First-principles data

Formula, Symmetry, Theory, net magnetic moment μ [μB/atom]
hexagonal Gd2 Pb1, "P6₃/mmc, No. 194", PBE, 5.20